{"compound": "SiCl4* → SiCl3* + Cl* on the Mo/Si-terminated (110) surface of tetragonal MoSi2", "method": "harmonic transition-state theory on RPBE//rev-vdW-DF2", "remark": "the barrier may be too low, as DFT didn't follow the whole path", "log10 of the rate constant of the forward reaction in s⁻¹ at 200 °C": 9.8, "log10 of the rate constant of the forward reaction in s⁻¹ at 300 °C": 10.3, "log10 of the rate constant of the forward reaction in s⁻¹ at 400 °C": 10.6, "log10 kb (s⁻¹ per site, unit coverages) at 300 °C": 5.7, "reactive sticking coefficient at 300 °C (log10)": -2.7}
{"compound": "the reaction W(CH3)6* → W(CH2)(CH3)5* + H* on W(110)", "method": "harmonic transition-state theory on RPBE//rev-vdW-DF2", "remark": "a reactant or product has no intact minimum; the reactant is unbound in this method, so this means little", "log10 of the rate constant of the forward reaction in s⁻¹ at 200 °C": 7.5, "log10 of the rate constant of the forward reaction in s⁻¹ at 300 °C": 8.3, "log10 of the rate constant of the forward reaction in s⁻¹ at 400 °C": 9.0}
{"compound": "reaction Ru(dmbd)(CO)3* → Ru(CH3C(CH)C(CH2)CH3)(CO)3* + H* on Ru(10-11)", "system": "dmbd: 2,3-dimethylbutadiene", "method": "harmonic transition-state theory on r²SCAN+rVV10//rev-vdW-DF2", "remark": "the same calculation in rev-vdW-DF2 missed its lab check on barriers; it probably has a faster way to split", "log10 of the rate constant of the forward reaction in s⁻¹ at 200 °C": 11.1, "log10 of the rate constant of the forward reaction in s⁻¹ at 300 °C": 11.5, "log10 of the rate constant of the forward reaction in s⁻¹ at 400 °C": 11.8, "log10 kb (s⁻¹ per site, unit coverages) at 300 °C": 4.4, "reactive sticking coefficient at 300 °C (log10)": 0.0}
{"compound": "reaction Ni(dmap)2* → Ni(CH3N(CH3)CH2C(CH3)O)(dmap)* + H* on Al/Ni-terminated NiAl(110)", "system": "dmap: 1-dimethylamino-2-propoxide", "method": "harmonic transition-state theory on optB88-vdW//rev-vdW-DF2", "remark": "the same calculation in rev-vdW-DF2 missed its lab check on barriers", "log10 of the rate constant of the forward reaction in s⁻¹ at 200 °C": -1.1, "log10 of the rate constant of the forward reaction in s⁻¹ at 300 °C": 1.4, "log10 of the rate constant of the forward reaction in s⁻¹ at 400 °C": 3.1, "log10 kb (s⁻¹ per site, unit coverages) at 300 °C": -2.4, "reactive sticking coefficient at 300 °C (log10)": 0.0}
{"compound": "surface reaction Ta(NH3)(a) → Ta(NH2)(a) + H(a) on the N termination of ε-TaN(10-11)", "method": "harmonic transition-state theory on r²SCAN+rVV10//rev-vdW-DF2", "remark": "the same calculation in rev-vdW-DF2 missed its lab check on barriers; the barrier may be too low, as DFT didn't follow the whole path", "log10 of the rate constant of the forward reaction in s⁻¹ at 200 °C": 10.5, "log10 of the rate constant of the forward reaction in s⁻¹ at 300 °C": 10.8, "log10 of the rate constant of the forward reaction in s⁻¹ at 400 °C": 11.0, "log10 kb (s⁻¹ per site, unit coverages) at 300 °C": -2.3}
{"compound": "bond scission of adsorbed C2H5 that gives CH3* and CH2* on the Al-terminated (110) surface of Al3Ti", "method": "harmonic transition-state theory on optB88-vdW//rev-vdW-DF2", "remark": "the same calculation in rev-vdW-DF2 missed its lab check on barriers", "log10 of the rate constant of the forward reaction in s⁻¹ at 200 °C": -4.1, "log10 of the rate constant of the forward reaction in s⁻¹ at 300 °C": -1.1, "log10 of the rate constant of the forward reaction in s⁻¹ at 400 °C": 1.0, "log10 kb (s⁻¹ per site, unit coverages) at 300 °C": -1.8}
{"compound": "the reaction SiCl4* → SiCl3* + Cl* on Si-terminated IrSi(011) (axes b < a < c)", "method": "harmonic transition-state theory on optB88-vdW//rev-vdW-DF2", "remark": "the same calculation in rev-vdW-DF2 missed its lab check on barriers", "log10 of the rate constant of the forward reaction in s⁻¹ at 200 °C": 3.2, "log10 of the rate constant of the forward reaction in s⁻¹ at 300 °C": 4.8, "log10 of the rate constant of the forward reaction in s⁻¹ at 400 °C": 6.0, "log10 kb (s⁻¹ per site, unit coverages) at 300 °C": -8.8, "reactive sticking coefficient at 300 °C (log10)": -6.4}
{"compound": "loss of one O atom from adsorbed MoO2 to the Mo(110) surface, leaving MoO* and O*", "method": "harmonic transition-state theory on optB88-vdW//rev-vdW-DF2", "remark": "the same calculation in rev-vdW-DF2 missed its lab check on barriers; the saddle has no imaginary mode on a rigid slab; an earlier saddle may be higher", "log10 of the rate constant of the forward reaction in s⁻¹ at 200 °C": 11.0, "log10 of the rate constant of the forward reaction in s⁻¹ at 300 °C": 11.3, "log10 of the rate constant of the forward reaction in s⁻¹ at 400 °C": 11.5, "log10 kb (s⁻¹ per site, unit coverages) at 300 °C": 11.0}
{"compound": "reaction Rh(acac)(CO)2* + O* → Rh(CO)2* + CH3C(O)2CHC(CH3)O* on Rh(111)", "system": "acac: acetylacetonate", "method": "harmonic transition-state theory on optB88-vdW//rev-vdW-DF2", "remark": "the same calculation in rev-vdW-DF2 missed its lab check on barriers; the saddle is only one stage's, and another may be higher; DFT didn't follow the whole path", "log10 of the forward rate constant in s⁻¹ at 200 °C, per site at unit coverages": -4.3, "log10 of the forward rate constant in s⁻¹ at 300 °C, per site at unit coverages": -1.2, "log10 of the forward rate constant in s⁻¹ at 400 °C, per site at unit coverages": 1.0, "log10 kb (s⁻¹ per site, unit coverages) at 300 °C": 9.8}
{"compound": "reaction Ru(dmbd)* → Ru(CH3C(CH2)C(CH2)CH2)* + H* on Al-terminated RuAl(100)", "system": "dmbd: 2,3-dimethylbutadiene", "method": "harmonic transition-state theory on optB88-vdW//rev-vdW-DF2", "remark": "the same calculation in rev-vdW-DF2 missed its lab check on barriers; the barrier may be too low, as DFT didn't follow the whole path", "log10 of the rate constant of the forward reaction in s⁻¹ at 200 °C": 3.5, "log10 of the rate constant of the forward reaction in s⁻¹ at 300 °C": 5.1, "log10 of the rate constant of the forward reaction in s⁻¹ at 400 °C": 6.2, "log10 kb (s⁻¹ per site, unit coverages) at 300 °C": 7.0}
{"compound": "reaction Ti(CH3NCH2)(N(CH3)2)3* → Ti(N(CH3)2)3* + CH3NCH2* on Al-terminated γ-TiAl(110)", "method": "harmonic transition-state theory on r²SCAN+rVV10//rev-vdW-DF2", "remark": "the same calculation in rev-vdW-DF2 missed its lab check on barriers; the energy of spin polarization is rev-vdW-DF2's; a lower path, on which other bonds change too, may exist; the slab's lower magnetic state isn't used", "log10 of the rate constant of the forward reaction in s⁻¹ at 200 °C": 5.9, "log10 of the rate constant of the forward reaction in s⁻¹ at 300 °C": 7.3, "log10 of the rate constant of the forward reaction in s⁻¹ at 400 °C": 8.3, "log10 kb (s⁻¹ per site, unit coverages) at 300 °C": -0.9}
{"compound": "splitting of surface-bound PO into adsorbed oxygen and phosphorus atoms on Al/Sc-terminated Al3Sc(111)", "method": "harmonic transition-state theory on RPBE//rev-vdW-DF2", "remark": "the saddle has no imaginary mode on a rigid slab", "log10 of the rate constant of the forward reaction in s⁻¹ at 200 °C": 9.7, "log10 of the rate constant of the forward reaction in s⁻¹ at 300 °C": 10.3, "log10 of the rate constant of the forward reaction in s⁻¹ at 400 °C": 10.8, "log10 kb (s⁻¹ per site, unit coverages) at 300 °C": -6.8}
{"compound": "bond scission of adsorbed CH2CO that gives CH2* and CO* on the Si-terminated (111) surface of CoSi2", "method": "harmonic transition-state theory on rev-vdW-DF2", "remark": "this method missed its lab check on barriers", "log10 of the rate constant of the forward reaction in s⁻¹ at 200 °C": 2.2, "log10 of the rate constant of the forward reaction in s⁻¹ at 300 °C": 4.3, "log10 of the rate constant of the forward reaction in s⁻¹ at 400 °C": 5.7, "log10 kb (s⁻¹ per site, unit coverages) at 300 °C": 1.5, "reactive sticking coefficient at 300 °C (log10)": -0.1}
{"compound": "elementary step CH2NH2* + * → CH2NH* + H* on θ-CuAl2(001) with Al termination", "method": "harmonic transition-state theory on r²SCAN+rVV10//rev-vdW-DF2", "remark": "the same calculation in rev-vdW-DF2 missed its lab check on barriers", "log10 of the rate constant of the forward reaction in s⁻¹ at 200 °C": 4.9, "log10 of the rate constant of the forward reaction in s⁻¹ at 300 °C": 6.3, "log10 of the rate constant of the forward reaction in s⁻¹ at 400 °C": 7.3, "log10 kb (s⁻¹ per site, unit coverages) at 300 °C": -0.3}
{"compound": "reaction Ni(CH2CHCH2)(Cp)* → Ni(CH2CHCH2)* + (Cp)* on Ni/Si-terminated NiSi(111) precovered with 2.6 Si per nm²", "system": "surface cell area 1.16 nm²", "method": "harmonic transition-state theory on optB88-vdW//rev-vdW-DF2", "remark": "the same calculation in rev-vdW-DF2 missed its lab check on clean surfaces' barriers; DFT didn't follow the whole path; may be too fast, as any rise to the separated fragments isn't counted", "log10 of the rate constant of the forward reaction in s⁻¹ at 200 °C": 6.5, "log10 of the rate constant of the forward reaction in s⁻¹ at 300 °C": 7.7, "log10 of the rate constant of the forward reaction in s⁻¹ at 400 °C": 8.6, "reactive sticking coefficient at 300 °C (log10)": 0.0}
{"compound": "AlF3* → AlF2* + F* on Al/Ir-terminated IrAl(110)", "method": "harmonic transition-state theory on optB88-vdW//rev-vdW-DF2", "remark": "the same calculation in rev-vdW-DF2 missed its lab check on barriers", "log10 of the rate constant of the forward reaction in s⁻¹ at 200 °C": 5.1, "log10 of the rate constant of the forward reaction in s⁻¹ at 300 °C": 6.5, "log10 of the rate constant of the forward reaction in s⁻¹ at 400 °C": 7.5, "log10 kb (s⁻¹ per site, unit coverages) at 300 °C": 11.6, "reactive sticking coefficient at 300 °C (log10)": 0.0}
{"compound": "reaction OCHC(O)O* + O* → OC(O)CO* + OH* on the Cu(111) surface", "method": "harmonic transition-state theory on r²SCAN+rVV10//rev-vdW-DF2", "remark": "the same calculation in rev-vdW-DF2 missed its lab check on barriers", "log10 of the forward rate constant in s⁻¹ at 200 °C, per site at unit coverages": 5.8, "log10 of the forward rate constant in s⁻¹ at 300 °C, per site at unit coverages": 7.1, "log10 of the forward rate constant in s⁻¹ at 400 °C, per site at unit coverages": 7.9, "log10 kb (s⁻¹ per site, unit coverages) at 300 °C": 6.3}
{"compound": "AlCl3F* → AlCl2F* + Cl* on Al/Rh-terminated RhAl(110)", "method": "harmonic transition-state theory on optB88-vdW//rev-vdW-DF2", "remark": "the same calculation in rev-vdW-DF2 missed its lab check on barriers", "log10 of the rate constant of the forward reaction in s⁻¹ at 200 °C": 6.9, "log10 of the rate constant of the forward reaction in s⁻¹ at 300 °C": 7.9, "log10 of the rate constant of the forward reaction in s⁻¹ at 400 °C": 8.5, "log10 kb (s⁻¹ per site, unit coverages) at 300 °C": 5.9}
{"compound": "the reaction Ni(iPr-dad)2* → Ni(iPr-dad)* + iPr-dad* on Ni-terminated δ-Ni2Si(100) (axes b < a < c)", "system": "iPr-dad: 1,4-diisopropyl-1,4-diazabutadiene", "method": "harmonic transition-state theory on r²SCAN+rVV10//rev-vdW-DF2", "remark": "the same calculation in rev-vdW-DF2 missed its lab check on barriers; may include the slab's own magnetism", "log10 of the rate constant of the forward reaction in s⁻¹ at 200 °C": 0.1, "log10 of the rate constant of the forward reaction in s⁻¹ at 300 °C": 2.4, "log10 of the rate constant of the forward reaction in s⁻¹ at 400 °C": 3.9}
{"compound": "the reaction SiF2* → SiF* + F* on Si-terminated NbSi2(10-12)", "method": "harmonic transition-state theory on optB88-vdW//rev-vdW-DF2", "remark": "the same calculation in rev-vdW-DF2 missed its lab check on barriers", "log10 of the rate constant of the forward reaction in s⁻¹ at 200 °C": 6.6, "log10 of the rate constant of the forward reaction in s⁻¹ at 300 °C": 7.6, "log10 of the rate constant of the forward reaction in s⁻¹ at 400 °C": 8.3, "log10 kb (s⁻¹ per site, unit coverages) at 300 °C": 6.8, "reactive sticking coefficient at 300 °C (log10)": 0.0}
{"compound": "*CH3CCHC(CH2)O → *CH3CCHCCH2 + *O on NiSi2(111) (Si-terminated)", "method": "harmonic transition-state theory on rev-vdW-DF2", "remark": "this method missed its lab check on barriers; the barrier may be too low, as DFT didn't follow the whole path", "log10 of the rate constant of the forward reaction in s⁻¹ at 200 °C": 4.3, "log10 of the rate constant of the forward reaction in s⁻¹ at 300 °C": 5.9, "log10 of the rate constant of the forward reaction in s⁻¹ at 400 °C": 7.0, "log10 kb (s⁻¹ per site, unit coverages) at 300 °C": 6.1}
{"compound": "reaction Ir(MeCp)(chd)* → Ir(chd)* + (MeCp)* on Ir(111)", "system": "chd: 1,3-cyclohexadiene", "method": "harmonic transition-state theory on optB88-vdW//rev-vdW-DF2", "remark": "the same calculation in rev-vdW-DF2 missed its lab check on barriers; the path may rise further; only an estimate, as no saddle converged", "log10 of the rate constant of the forward reaction in s⁻¹ at 200 °C": 8.5, "log10 of the rate constant of the forward reaction in s⁻¹ at 300 °C": 9.1, "log10 of the rate constant of the forward reaction in s⁻¹ at 400 °C": 9.6, "log10 kb (s⁻¹ per site, unit coverages) at 300 °C": -15.1, "reactive sticking coefficient at 300 °C (log10)": 0.0}
{"compound": "reaction TiCpNCl* → TiCpN* + Cl* on N/Ti-terminated TiN(100)", "method": "harmonic transition-state theory on optB88-vdW//rev-vdW-DF2", "remark": "the same calculation in rev-vdW-DF2 missed its lab check on barriers", "log10 of the rate constant of the forward reaction in s⁻¹ at 200 °C": 1.0, "log10 of the rate constant of the forward reaction in s⁻¹ at 300 °C": 3.2, "log10 of the rate constant of the forward reaction in s⁻¹ at 400 °C": 4.7, "log10 kb (s⁻¹ per site, unit coverages) at 300 °C": 10.0}
{"compound": "ring opening of adsorbed cyclo[CCCHCHCH] to adsorbed CCHCHCHC on Si-terminated Mo3Si(110)", "method": "harmonic transition-state theory on optB88-vdW//rev-vdW-DF2", "remark": "the same calculation in rev-vdW-DF2 missed its lab check on barriers", "log10 of the rate constant of the forward reaction in s⁻¹ at 200 °C": 2.4, "log10 of the rate constant of the forward reaction in s⁻¹ at 300 °C": 4.3, "log10 of the rate constant of the forward reaction in s⁻¹ at 400 °C": 5.6, "log10 of the reverse rate constant in s⁻¹ at 300 °C": 5.7}